Simulation summary

A surface Ru atom (bonded to H and 9 Ru; 1.2 Å below the adsorbate-free surface's top heavy atom) beside reacted SiH2(NMe2)2 (split into C4H12N2Si (on O and Ru) and 2 × H (on Ru)) on Ru(0001)-(2×2) with 0.25 ML of O in hcp sites (0.99 nm⁻² coverage) was studied in RPBE ΔSCF on r2SCAN+rVV10 geometries (remark: its lab check passed, but had no case like this; other products may be lower), where its Ru 3d5/2 binding energy (referenced to the Fermi level, calibrated to one measured line) equals 279.49 eV and its Ru 3d5/2 binding energy shift relative to the substrate peak equals -0.50 eV.
Within PBEsol ΔSCF on r2SCAN+rVV10 geometries, a surface Ru atom (bonded to 6 Al and 4 Ru, and to Ti of the adsorbate; level with the adsorbate-free surface's top heavy atom) beside reacted TiBr4 (split into Br3Ti (on Al and Ru) and Br (on Ru)) on RuAl(110) (clean surface) (1.00 nm⁻² coverage) (remark: its lab check passed, but had no case like this; its calibration, in a metal, may not carry over; other products may be lower) is found to have a Ru 3d5/2 binding energy (referenced to the Fermi level, calibrated to one measured line) of 279.15 eV.